Calculated properties

Q: What does r2SCAN+rVV10 give for a 2-atom Nb cluster on α-cristobalite SiO2(101) with 4.9 single silanols per nm² (unreacted with the surface) (remark: this method missed its lab check; rests on an intact structure that is metastable against reacting with the surface)?
A: The energy of the heaped or upright form less the flat-lying form is 0.21 eV.